| compound | symmetry | case | method | remark | result |
|---|---|---|---|---|---|
| KTi2TaO6 | P4mm, tetragonal | external pressure of 10 GPa | GGA-PBE | not the ground state | density of states within about 0.2 eV of the Fermi energy 0.209 states/eV per atom; spin polarization near the Fermi level 68.77 %; maximum site-projected spin moment 1.005 μ_B |
| rocksalt hafnium nitride | Fm-3m, cubic | uniaxial strain ∥ [001]: -1% | LDA | - | density of states within about 0.2 eV of the Fermi energy 0.304 states/eV per atom; mean carrier speed at the Fermi energy 10.89 10⁵ m/s |
| chromium gallium carbide MAX phase | - | uniaxial strain ∥ [1-100]: -1.5% | GGA-PBEsol | - | density of states within about 0.2 eV of the Fermi energy 0.800 states/eV per atom; E_strain 2.430 meV per atom; axial stress under uniaxial loading (tensile positive) -4.671 GPa |
| K2In3Ga3 | R3m, rhombohedral | - | PBE+D3 | doubtful | density of states within about 0.2 eV of the Fermi energy 0.263 states/eV per atom |
| WReS4 | P-6m2, hexagonal | external pressure of 1.5 GPa | r²SCAN | - | density of states within about 0.2 eV of the Fermi energy 0.573 states/eV per atom |
| Ba2TiTaO6 | P4/mmm, tetragonal | shear strain of +3.38% between the [100] and [001] directions | r²SCAN | - | density of states within about 0.2 eV of the Fermi energy 0.232 states/eV per atom; E_strain 5.043 meV per atom; shear stress component 3.631 GPa |
| KCu2AuO2 | Imm2, orthorhombic | - | GGA-PBE | doubtful | density of states within about 0.2 eV of the Fermi energy 0.162 states/eV per atom |
| Ru2Cl3Br3 | Amm2, orthorhombic | - | vdW-DF-C09 | - | density of states within about 0.2 eV of the Fermi energy 0.699 states/eV per atom; polycrystalline shear modulus in the Voigt-Reuss-Hill approximation 12.87 GPa; VRH-averaged elastic modulus E 33.80 GPa |
| MoReSe4 | P-6m2, hexagonal | lattice fixed to that of MoReS4 | rev-vdW-DF2 | - | density of states within about 0.2 eV of the Fermi energy 0.461 states/eV per atom |
| 1T-PtSe2 | P-3m1 | -1.2% uniaxial strain along [1-100] | PBE+D3(BJ) | - | density of states within about 0.2 eV of the Fermi energy 0.234 states/eV per atom; E_strain 1.211 meV per atom; axial stress under uniaxial loading (tensile positive) -1.615 GPa |
| PtAgCuAl | Pmmm, orthorhombic | uniaxial strain ∥ [010]: +0.8% | LAK | - | density of states within about 0.2 eV of the Fermi energy 0.328 states/eV per atom; mean carrier speed at the Fermi energy 8.027 10⁵ m/s |
| VGe3 | Pm-3n, cubic | uniaxial strain ∥ [111]: +2.4% | SCAN | - | density of states within about 0.2 eV of the Fermi energy 0.521 states/eV per atom; spin polarization near the Fermi level -6.49 %; maximum site-projected spin moment 1.844 μ_B |